DFT results

- Nb5RuSiGe (space group P-4m2, #115), (2,2) superlattice: HSE06 DOS within ~0.4 eV of EF 0.342 states/eV per atom
- Zr4MnFeZn2 (space group P4/mmm), 1 + 1 superlattice: r2SCAN mass per unit volume 7.331 g/cm^3, mean nearest-neighbour distance 2.787 Å, unit-cell parameter a 4.558 Å, unit cell dimension c 6.611 Å, mean interatomic distance between iron and its 8 nearest neighbouring atoms 2.758 Å, mean interatomic distance between manganese and its 8 nearest neighbouring atoms 2.758 Å
- LiHg2InS4 (space group I-4): r2SCAN effective mass of electrons 0.18 m_0
- TaRhAu (space group I4mm, #107): r2SCAN average volume per atom 16.3 A^3/atom
- Nb2Co2In (space group P4/mbm, #127): N12 (remark: doubtful: it includes the strain energy of another functional's geometry) ΔHf -0.20 eV/atom
- Ba2PtCuBiSb (space group P-6m2, #187), (1,1) superlattice: PET-MAD-S 1.6 (machine-learned potential) K0 53 GPa
- Ba2AlGaSn2H2 (space group P3m1, #156), (2,2) superlattice: HSE06 mass per unit volume 5.230 g/cm^3, mean nearest-neighbour distance 2.216 Å, unit-cell parameter a 4.574 Å, unit cell dimension c 21.40 Å, average Al nearest-neighbor distance 1.726 Å, average Ga nearest-neighbor distance 1.725 Å
- YBiIn2O6 (space group P-3m1, #164), (1,1) superlattice: HSE03 theoretical bandgap 2.12 eV
- DyH3 (space group P63/mmc): PBEsol DOS within ~0.4 eV of EF 1.266 states/eV per atom, spin polarization P close to the Fermi level -96.43 %, highest spin magnetic moment among all atomic sites 4.802 μ_B
- CoAlGe (space group Pnma): PET-OMat-S (machine-learned potential) ΔHf -0.32 eV/atom
- Ru3P2 (space group P-3m1, #164): LDA ΔHf -0.55 eV/atom
- Co2PtPdCuSi (space group P-4m2, #115), (4,4) superlattice: PBEsol mass per unit volume 10.19 g/cm^3, mean nearest-neighbour distance 2.373 Å, unit-cell parameter a 3.864 Å, unit cell dimension c 22.31 Å, mean interatomic distance between silicon and its 8 nearest neighbouring atoms 2.360 Å, mean interatomic distance between copper and its 8 nearest neighbouring atoms 2.406 Å